Task: estimate the HSE06 on r2SCAN+rVV10 geometries result for GaN:Y (33.3 cat%), layered hexagonal structure with the layers fixed flat (εxx = εyy = -1% referred to the wurtzite phase's (0001) plane, one SQS realization, Ga32Y16N48) (remark: not checked against measurements).
Answer: valence band maximum relative to that of the wurtzite film, aligned at the anions 0.43 eV and conduction band offset (this phase's CBM minus the wurtzite film's, aligned on the anions) 0.00 eV

Task: estimate the HSE06 on r2SCAN+rVV10 geometries result for AlN:Sc (8.33 cat%), layered hexagonal structure with the layers fixed flat (εxx = εyy = +1% referred to the wurtzite phase's (0001) plane, one SQS realization, Al44Sc4N48) (remark: not checked against measurements).
Answer: valence band maximum relative to that of the wurtzite film, aligned at the anions 1.38 eV and conduction band offset (this phase's CBM minus the wurtzite film's, aligned on the anions) -0.02 eV

Task: estimate the HSE06 on r2SCAN+rVV10 geometries result for layered hexagonal (held flat) GaN with Y on 8.33% of the cation sites (clamped to the wurtzite phase's (0001) plane at -2% biaxial strain, one quasi-random Ga44Y4N48 cell) (remark: not checked against measurements).
Answer: valence band maximum relative to that of the wurtzite film, aligned at the anions -0.06 eV and conduction band offset (this phase's CBM minus the wurtzite film's, aligned on the anions) -0.33 eV